Computed values

## interstitial Ge near the interface of HfO2/SiO2 on Si0.75Ge0.25(001) strained to Si, 0.3 Å into the Si0.75Ge0.25 from interface 4, the lower (001) face of Si0.75Ge0.25 against SiO2, bonded to 3 Ge + 2 Si at charge +2, bonded to 1 Ge + 1 H + 1 Si at charge -1
HSE06 hybrid DFT results
remark: one site in one model; the defect moves or rebonds away from this site; this method missed its lab check
isotropic Ge-73 hyperfine coupling of the atom with the most spin (charge state -1): 0.5 MHz